With HSE06 hybrid DFT, we obtain for In on Si's site next to In on Si's site in diamond cubic Si [Fd-3m] (charge -1, spin 1/2, about D3d symmetry, nucleus: Si with 4 Si at 2.33 to 2.36 Å, 3.92 Å from the atom with the most spin, mean of 12 alike) (remark: the isotropic part lacks core polarization) a ²⁹Si isotropic hyperfine coupling constant of 0.54 MHz and an anisotropic part b of the silicon-29 hyperfine interaction (where A∥ = a + 2b) of 0.13 MHz.